Calculated properties

formula & symmetry & system & functional & result \\
\hline
RbMgBO$_{3}$ & P2$_{1}$3 & electrons & r2SCAN + SOC & S (300 K, doping 1e+18 cm⁻³) -407 μV/K; S (300 K, doping 1e+19 cm⁻³) -216 μV/K; S (300 K, doping 1e+20 cm⁻³) -70 μV/K \\
ZrSeS & P3m1 & at 300 K & r2SCAN+rVV10 & intragrain lattice thermal conductivity along a for a grain size of 100 nm 7.2 W/m-K; lattice thermal conductivity along the b axis within a single 100 nm grain 7.2 W/m-K; lattice thermal conductivity κ$_{L}$ of an individual 100 nm crystallite along the c axis 1.2 W/m-K \\